Ba3CoN3 [P63/m]
functional: r2SCAN
atomic volume: 23 A^3/atom